With HSE06 on r2SCAN geometries, we obtain for a Ga atom (bonded to 4 O; 3.86 Å from the defect) at an O vacancy holding two H (charge 0; as two H on metals; the missing O was bonded to 1 In, 1 Ga and 1 Zn; nearest metals Zn at 2.6 Å, In at 2.6 Å, Ga at 2.7 Å, Zn at 2.9 Å and Zn at 3.2 Å) in low-density non-crystalline InGaZnO₄ (mass density 5.53 g/cm³) (remark: such values missed their lab check; a learned potential made the glass) a ⁷¹Ga quadrupole coupling constant (C_Q) of 14.4 MHz.